DFT results

At the PBE+D3(BJ) level, Pd$_{2}$Te$_{2}$SeS [P3m1] (P3m1 atomic arrangement with 38% mixed pairs) shows a mean density of states in a window of roughly ±0.4 eV centred on E$_{F}$ of 0.460 states/eV per atom and a configurational energy relative to the ordered P3m1 structure containing 50% unlike pairs of 11.39 meV per atom.
At the r2SCAN+rVV10 level, Te$_{2}$MoS$_{9}$ [Cmmm] shows a mean density of states in a window of roughly ±0.4 eV centred on E$_{F}$ of 0.586 states/eV per atom.
At the PBEsol level, Ge$_{2}$Si$_{9}$C [P3m1] ((0001)-plane biaxial strain: +1.6%, cell clamped out of plane) shows a mean density of states in a window of roughly ±0.4 eV centred on E$_{F}$ of 0.087 states/eV per atom, a strain energy of 6.527 meV per atom and an average of the two in-plane principal stresses (tension taken as positive) of 3.443 GPa.
According to LDA+SOC, Ta$_{3}$WS$_{7}$Se [P3m1] (remark: doubtful) has a mean density of states in a window of roughly ±0.4 eV centred on E$_{F}$ of 0.478 states/eV per atom.